DFT results

Q: What does GGA-PBEsol give for a (213)-oriented surface of MoSi2-type AlAu$_{2}$?
A: The surface energy σ is 1.15 J m⁻².

Task: estimate the r²SCAN result for the (100) surface of Mg2Ni3Pt (Cmcm).
Answer: work function φ 4.01 eV